Simulation summary

Within r²SCAN, an In atom (with a share of the trapped electrons; neighbours O at 2.10, 2.18 and 2.29 Å; nearest metal Ga at 2.64 Å; 1.36 Å from the defect) at an O vacancy (charge 0; the missing O was bonded to 1 In, 1 Ga and 1 Zn; nearest metals In at 1.4 Å, Ga at 1.6 Å, Zn at 2.3 Å, Zn at 2.8 Å and Zn at 3.0 Å) in InGaZnO<sub>4</sub> with an amorphous structure (remark: a learned potential made the glass) is found to have an increase in s-electron count within the atomic sphere relative to the same atom without the defect of 0.12.